Crystal  System  Functional  Remark  Thermochemical threshold at 0 K [eV]
ionizing electron–HfCl₂(NH₂) collision producing HfCl₂ + NH₂⁺ + 2e in the gas phase  -  ωB97M-V//ωB97X-D3(BJ)  not checked against measurements  15.53
electron-attachment-induced fragmentation of vapor-phase AsF₂Cl into AsFCl⁻ and neutral F  -  B2GP-PLYP-D3(BJ)//ωB97X-D3(BJ)  not checked against measurements  3.29
the gas-phase dissociative electron attachment e⁻ + TeCl2 → TeCl + Cl⁻  -  PBE0-D3(BJ)//ωB97X-D3(BJ)  not checked against measurements  -0.96
gas-phase dissociative ionization e⁻ + SbH2Et → SbH2 + C2H5⁺ + 2 e⁻  -  PBE0-D3(BJ)//ωB97X-D3(BJ)  not checked against measurements  10.37
gas-phase electron-impact dissociative ionization SiN + e⁻ → Si⁺ + N + 2e⁻  parent molecule: silicon mononitride  ωB97M-V//ωB97X-D3(BJ)  not checked against measurements  12.48
the gas-phase dissociative ionization e⁻ + Mo(C2H4)(CO) → Mo(CO)⁺ + C2H4 + 2 e⁻  -  PBE0-D3(BJ)//ωB97X-D3(BJ)  not checked against measurements; a ground state's spin is unsure  8.13
the gas-phase dissociative electron attachment e⁻ + Al(C5Me5) → Al + C5Me5⁻  -  r²SCAN-D4//ωB97X-D3(BJ)  not checked against measurements  2.50
gas-phase dissociative electron attachment e⁻ + CoCp(CO)(NH3) → CoCp(CO)⁻ + NH3  -  r²SCAN-D4//ωB97X-D3(BJ)  not checked against measurements; a ground state's spin is unsure  -0.53